First-principles data

## an O vacancy with added S near the interface of HfO2/SiO2 on Si(001), 0.1 Å into the amorphous SiO2 from interface 1, the upper (001) face of Si against SiO2
HSE06 results
remark: one site in one model; shallow levels aren't counted; includes a wider rearrangement of the stack
stable defect charge state q from VBM to CBM of Si: 0.00 e